First-principles data

Formula, Space group, Case, Functional, Average transverse strain [%]
hexagonal TaPbSe₂, "P6̄m2, #187", -1% uniaxial strain along [11-20], PBEsol, 0.222
wurtzite SiC, -, -1% uniaxial strain along [1-100], PBE, 0.140